Calculated properties

rSCAN predicts that tetragonal Mg2PdH4 (I4/mmm) (remark: doubtful: it includes the strain energy of another functional's geometry) has a formation energy of -0.26 eV per atom.

hybrid DFT (HSE06) predicts that Ga4P3Bi (I-42m) (remark: doubtful: the k-mesh, or the interpolation on it, may be too coarse) has a reflectance at 589 nm of 33.92 %, a refractive index at 589 nm of 3.783 and an extinction coefficient at 589 nm of 0.149.

SevenNet-l3i5 (machine-learned potential) predicts that Mg2LaTaO6 (R-3) has a shear modulus (Hill average) of 68.86 GPa, a Young's modulus (Hill average) of 177.5 GPa, an elastic constant C11 of 243.8 GPa, an elastic constant C12 of 101.0 GPa, an elastic constant C13 of 84.32 GPa and an elastic constant C33 of 236.9 GPa.

SevenNet-l3i5 (machine-learned potential) gives cubic PtLi7 (Fm-3m) a formation energy of -0.16 eV per atom.

hybrid DFT (HSE06) gives tetragonal Mn6GaGe (P4/mmm) ((100) biaxial strain, ε = -1%) (remark: doubtful) an energy relative to the unstrained cell of 1.277 meV/atom and a mean in-plane stress, positive in tension of -1.363 GPa.

PET-OMat-S (machine-learned potential) predicts that orthorhombic Cu4ZnHgSn2Se4Te4 (Amm2) has a formation energy of -0.25 eV per atom.

PBEsol+SOC predicts that tetragonal Hf2FeIr2CoGa2 (P-4m2) has a net magnetic moment of 0.10 μB per atom.

DFT (r2SCAN) predicts that tetragonal LaAsS4 (I41/a) has a bulk modulus of 63 GPa.

rMS-RPBEl gives tetragonal Nb3W2 (I4/mmm) a volume of 16.9 Å³ per atom.

optB88-vdW gives orthorhombic Hf2TiN (Cmmm) (fixed Hf2ZrN cell) a density of states within about 0.2 eV of the Fermi level of 0.661 states/eV per atom and a mean Fermi velocity of 2.831 10⁵ m/s.

PBE+U predicts that orthorhombic Eu3Hf2S7 (Cccm) has a largest spin moment on one atom of 6.740 μB.

DFT-LDA predicts that hexagonal W4AuGeC2 (P-6m2) (fixed Cr4AuGeC2 cell) has a density of states within about 0.2 eV of the Fermi level of 0.556 states/eV per atom.